When cubic SrTiO3(110) contacted by fcc Pt(110), fit 2 is calculated with r²SCAN+rVV10 with HSE06 band edges (remark: this method failed a lab check: a barrier's change between two metals on one substrate), the Schottky barrier height for electrons is 0.868 eV and the Schottky barrier height for holes is 2.47 eV. As measured, Pt on SrTiO3 has a Schottky barrier for electrons of 1.1 eV. We ran r²SCAN on Au3In2 (P-3m1) and found that its net magnetization is 0.00 Bohr magnetons per atom. We ran r²SCAN+rVV10 with HSE06 band edges on I41/a NbO2(101) on Fd-3m Si(111) and found that its valence-band edge of NbO2 above that of Si is -0.575 eV and its conduction-band edge of NbO2 above that of Si is -0.173 eV. When 2L-HfSiTe is calculated with r²SCAN+rVV10 (remark: this method failed a lab check: work of separation), the ideal work of separation is 0.438 J/m². When the rhombohedral perovskite-type LaAlO3(10−14)/Nb(110) interface is calculated with r²SCAN+rVV10, the vertical distance across the interface is 1.50 angstrom. When a tetragonal CuGaSe2(110)/trigonal Ho2O2Se(0001) junction is calculated with r²SCAN+rVV10, the work of separation W_sep is 0.550 J/m², the minimum interfacial distance is 1.87 angstrom and the dipole potential step across the interface is 1.12 eV. When orthorhombic Ca2Si(100) contacted by tetragonal Mn2Au(001) is calculated with r²SCAN+rVV10 with HSE06 band edges (remark: this method failed a lab check: a barrier's change between two metals on one substrate), the Schottky barrier height for electrons is 0.420 eV and the Schottky barrier height for holes is 0.256 eV. We ran r²SCAN+rVV10 on a fcc Au(111)/monoclinic Al2Ge2O7(110) junction, fit 4 and found that its minimum interfacial distance is 2.36 angstrom and its dipole potential step across the interface is -1.31 eV. When a monoclinic ZrS3(001)/cubic Ge(110) junction, fit 2 is calculated with r²SCAN+rVV10, the work of separation W_sep is 0.584 J/m², the minimum interfacial distance is 2.20 angstrom and the dipole potential step across the interface is 0.787 eV. We ran r²SCAN+rVV10 on a bcc V(111)/cubic Rb2PtCl6(111) junction (remark: this method failed a lab check: work of separation) and found that its work of separation W_sep is 1.71 J/m². When a TaN(11-20) [P-6m2]/cubic BaTe(100) junction is calculated with r²SCAN+rVV10 (remark: this method failed a lab check: work of separation), the work of separation W_sep is 1.64 J/m². We ran r²SCAN+rVV10 with HSE06 band edges on Fm-3m NaCl(100) on P63/mmc WSe2(0001) and found that its valence-band edge of NaCl above that of WSe2 is -2.48 eV and its conduction-band edge of NaCl above that of WSe2 is 2.79 eV. When tetragonal Si3Ge(112) [diamond structure (110)]/cubic CeO2(110) is calculated with r²SCAN+rVV10 with HSE06 band edges, the valence-band edge of Si3Ge above that of CeO2 is 2.41 eV and the conduction-band edge of Si3Ge above that of CeO2 is -0.243 eV. When the GaN/Ho0.7Si0.3O1.41N0.16 interface is calculated with dielectric-dependent PBE0 (remark: a learned potential made the glass; 4f levels left out), the calculated E_g of the dielectric is 5.59 eV. We ran r²SCAN+rVV10 with HSE06 band edges on rock-salt NaH(100) contacted by hexagonal Mg(10-10) (remark: this method failed a lab check: a barrier's change between two metals on one substrate) and found that its Schottky barrier height for electrons is 1.78 eV and its Schottky barrier height for holes is 3.12 eV. When a cubic PtSn2(110)/orthorhombic LaScO3(100) junction is calculated with r²SCAN+rVV10 (remark: this method failed a lab check: work of separation), the work of separation W_sep is 0.775 J/m². We ran r²SCAN+rVV10 on a fcc Ag(111)/rhombohedral InF3(0001) junction and found that its minimum interfacial distance is 2.28 angstrom and its dipole potential step across the interface is -1.66 eV. We ran r²SCAN+rVV10 on a hexagonal ZnO(10-10)/orthorhombic Ag3PS4(110) junction and found that its work of separation W_sep is 0.752 J/m², its minimum interfacial distance is 2.23 angstrom and its dipole potential step across the interface is -0.104 eV. When an orthorhombic PtSi(101)/rutile RuO2(110) junction is calculated with r²SCAN+rVV10, the work of separation W_sep is 1.98 J/m², the minimum interfacial distance is 1.65 angstrom and the ΔΦ (PtSi relative to RuO2) is -0.333 eV. When a cubic K2SiF6(111)/GaSe(0001) [P6_3/mmc] junction is calculated with r²SCAN+rVV10, the work of separation W_sep is 0.185 J/m², the minimum interfacial distance is 3.29 angstrom and the dipole potential step across the interface is -0.174 eV. We ran HSE06 with r²SCAN's spin-orbit shift on a HfSSe/PtSSe van der Waals heterostructure and found that its calculated E_g(PtSSe) is 2.11 eV and its calculated E_g(HfSSe) is 1.41 eV. When rhombohedral TlBiS2(10-14) contacted by cubic TiN(100) is calculated with r²SCAN+rVV10 with HSE06 band edges (remark: this method failed a lab check: a barrier's change between two metals on one substrate), the Schottky barrier height for holes is 0.813 eV. We ran r²SCAN+rVV10 with HSE06 band edges on R-3c LaCuO3(11-20) on Ama2 Sr2GeSe4(100) (remark: this method failed a lab check: a barrier's change between two metals on one substrate) and found that its Schottky barrier height for electrons is 1.07 eV and its Schottky barrier height for holes is 1.57 eV. When the MgS/Ge0.875Si0.125 heterojunction, (110) orientation, at the in-plane lattice constant of GaAs is calculated with HSE06 with spin–orbit coupling (remark: this method failed a lab check: barrier for electrons), the conduction-band edge of Ge0.875Si0.125 above that of MgS is -0.537 eV.